Computed values

| crystal | space group | theory | remark | formation energy referenced to the I4/mmm phases of Mn₂Ni₄Au₂N and Mn₂Co₄Au₂N [meV/atom] |
|---|---|---|---|---|
| Mn₂CoNi₃Au₂N | Fmm2 | r2SCAN | doubtful: it includes the strain energy of another functional's geometry | 10.06 |